Q: What does HISS give for an N vacancy with added H and F near the interface of Si3N4 on the polar faces of GaN (interface 1, GaN (0001) (Ga face)/amorphous Si3N4, d = 1.2 Å into the Si3N4) (remark: one site in one model; shallow levels aren't counted)?
A: The preferred charge state in the p-type limit (Fermi level at the GaN VBM) is 3 e and the lowest-energy charge state with the Fermi level at the GaN CBM is 1 e.

Q: What does HSE06 give for an O interstitial near where SiO2 meets the (1-100) face of GaN (interface 1, 0.7 Å inside the a-SiO2, the +2 charge state binding to 2 Ga and 1 Si, the -2 state to 1 Ga and 1 Si) (remark: one site in one model; shallow levels aren't counted; includes a wider rearrangement of the stack; the defect moves or rebonds away from this site)?
A: The preferred charge state in the p-type limit (Fermi level at the GaN VBM) is 2 e and the lowest-energy charge state with the Fermi level at the GaN CBM is -2 e.

Q: What does HISS give for C on N's site near the interface of pseudomorphic Al0.25Ga0.75N on GaN(0001) (4.2 Å into the GaN from interface 1, the Ga face, (0001), of GaN against Al0.25Ga0.75N) (remark: one site in one model; shallow levels aren't counted)?
A: The preferred charge state in the p-type limit (Fermi level at the GaN VBM) is 1 e and the lowest-energy charge state with the Fermi level at the GaN CBM is -1 e.

Task: estimate the HISS result for interstitial O near the interface of Al2O3 on GaN(0001) (3.8 Å into the amorphous Al2O3 from interface 1, the Ga face, (0001), of GaN against Al2O3, bonded to 2 Al + 1 O at charge 0, bonded to 3 Al at charge -2) (remark: one site in one model; shallow levels aren't counted).
Answer: preferred charge state in the p-type limit (Fermi level at the GaN VBM) 0.00 e and lowest-energy charge state with the Fermi level at the GaN CBM -2 e

Q: What does r2SCAN give for an O interstitial near where HfO2 meets the (0001) face of GaN (3.3 Å into the GaN from interface 1, the Ga face, (0001), of GaN against HfO2, bonded to 4 Ga at charge +2, bonded to 2 Ga + 1 N at charge 0) (remark: one site in one model; shallow levels aren't counted; includes a wider rearrangement of the stack; the defect moves or rebonds away from this site)?
A: The preferred charge state in the p-type limit (Fermi level at the GaN VBM) is 2 e and the lowest-energy charge state with the Fermi level at the GaN CBM is 0.00 e.

Q: What does TASK give for an N vacancy near the interface of pseudomorphic Al0.5Ga0.5N on GaN(0001) (6.0 Å into the Al0.5Ga0.5N from interface 1, the Ga face, (0001), of GaN against Al0.5Ga0.5N, at a site bonded to 2 Al + 2 Ga) (remark: one site in one model; shallow levels aren't counted)?
A: The preferred charge state in the p-type limit (Fermi level at the GaN VBM) is 3 e and the lowest-energy charge state with the Fermi level at the GaN CBM is 0.00 e.